| formula | case | method | remark | result |
|---|---|---|---|---|
| wurtzite AlN co-doped with Mg (16.7% of cation sites) and Si (16.7% of cation sites) | stress-free, one quasi-random Al32Mg8Si8N48 cell | r²SCAN+rVV10 | - | effective coordination number of N 3.7; mean bond length of N 1.870 Å |
| gas-phase reaction TaI4 → TaI3 + I | - | a collision-limit estimate on CCSD(T)//PBE0-D3(BJ) | not checked against measurements | log10 of an upper bound on the high-pressure rate constant in s⁻¹ (200 °C) -15.9; log10 of an upper bound on the high-pressure rate constant in s⁻¹ (300 °C) -10.0; log10 of an upper bound on the high-pressure rate constant in s⁻¹ (400 °C) -5.9 |
| the 180° domain wall on (100) in polar orthorhombic (Pca21) Zr0.75Hf0.25O2 | with the tetragonal pattern reversed and the polar layers in register, cations ordered with one Hf in each 12-atom cell | DFT-r2SCAN | not checked against measurements | change in polarization across the wall (with oxygen crossing the cation plane) 136.4 μC/cm² |
| gaseous Pt(MeCp)Me | name: methyl(methylcyclopentadienyl)platinum | ωB97M-V//ωB97X-D3(BJ) | not checked against measurements; spin-contaminated; lacks the spin-orbit correction | anion vertical detachment energy (the anion is rearranged) 2.26 eV |
| MoO2Cl2 on Si(110) whose top Si atoms each carry one H | coverage 0.80 per nm², reacted: MoO2HCl2 (with H from the surface, on Si) | rev-vdW-DF2//r²SCAN+rVV10 | not checked against measurements; other products may be lower | reactive adsorption energy from the gas (negative if exothermic) -0.51 eV |
| low-density amorphous InGaZnO4 (5.24 g/cm³) | In atom (bonded to 5 O; 2.12 Å from the defect) at an O vacancy (charge +2; the missing O was bonded to 2 In and 1 Zn; nearest metals In at 2.0 Å, In at 2.1 Å, Zn at 2.3 Å, Ga at 3.1 Å and Zn at 3.2 Å) | DFT-r2SCAN | such values missed their lab check, which had only other elements; a learned potential made the glass; includes a lasting rearrangement of the glass | quadrupole coupling C_Q of ¹¹⁵In 244 MHz; field-gradient asymmetry η 0.15 |
| lone bismuth adatom on suspended monolayer 1H-MoS2 with one Mo and three of its coordinating S atoms missing, cut from the upper surface | - | HSE06+rVV10 on r²SCAN+rVV10 geometries | not checked against measurements; leaving the opening costs more | barrier to pass through the sheet from where it lands (from above) 1.67 eV; barrier to pass through the sheet from where it lands (from below) 1.59 eV |
| reaction CH2C* → CH2* + C* on Mo/Si-terminated tetragonal MoSi2(110) | - | optB88-vdW//rev-vdW-DF2 | the same calculation in rev-vdW-DF2 missed its lab check | activation barrier from the adsorbed reactant 1.88 eV |
| dried amorphous SiO2 substrate with exposed, strained silicon sites and 1.4 × 10¹⁴ free OH groups per cm² | C atom (bonded to H and 2 C; C-C 1.37 to 1.41 Å) of intact adsorbed pyrrole, coverage 0.69 per nm² | HSE06 ΔSCF on r²SCAN+rVV10 geometries | not checked against measurements; one small patch, and a learned potential made the glass; the surface is metastable, as it has a lower form | core-level C 1s binding-energy shift (relative to C bonded to H and 2 C in gaseous pyrrole) 1.53 eV |
| gas-phase reaction RuCp(allyl)(CO) + NH3 → Ru(allyl)(NH2)(CO) + CpH | - | transition-state theory on PBE0-D3(BJ) | not checked against measurements; the saddle lies below the separated products; the barrier from the reactants' complex may be much higher | log10 of the rate per molecule in s⁻¹ under 100 Pa of the co-reactant (200 °C) -16.4; log10 of the rate per molecule in s⁻¹ under 100 Pa of the co-reactant (300 °C) -13.1; log10 of the rate per molecule in s⁻¹ under 100 Pa of the co-reactant (400 °C) -10.8 |
| the reaction CF2C(O)CHC(CF3)O* → CF2C(O)CHC(CF2)O* + F* on Cu(111) | - | RPBE//rev-vdW-DF2 | not checked against measurements | reaction energy (each species adsorbed separately) 0.70 eV |
| gas-phase reaction ZnH(NMe2) → ZnH2 + MeN=CH2 | - | transition-state theory on PBE0-D3(BJ) | not checked against measurements | log10 of the high-pressure rate constant in s⁻¹ (200 °C) -5.5; log10 of the high-pressure rate constant in s⁻¹ (300 °C) -2.1; log10 of the high-pressure rate constant in s⁻¹ (400 °C) 0.2 |